Simulation summary

compound & symmetry & functional & result \\
\hline
Mo7 Ru1 S16 & Amm2 & r²SCAN+rVV10 & average volume per atom 18.1 Å3/atom \\
O6 Pb1 Ti2 & Pbcn & r²SCAN+rVV10 & bulk modulus K 191 GPa \\
wurtzite-derived Mg2SbN3 & Cmc21 & DFT (r2SCAN) & average volume per atom 13.5 Å3/atom \\
Sc3CrO6 & R-3 & DFT (r2SCAN) & formation energy -3.52 eV/atom \\
Ga2 O6 Sr3 (001) & I4/mmm & HSE06, as a correction to r²SCAN+rVV10 & HSE06 ionization potential 5.08 eV; HSE06 electron affinity of the most stable surface 2.18 eV \\
Fe1 Ga7 Mo8 O32 & Fmm2 & r²SCAN+U & net magnetization 0.00 μB/atom \\
As3 Co1 Mn3 Ru2 (120) & Amm2 & DFT (r2SCAN) & work function Φ 4.28 eV \\
Mg1 Pb1 Th1 (112) & I4/mmm & DFT (r2SCAN) & surface energy 0.92 J m⁻² \\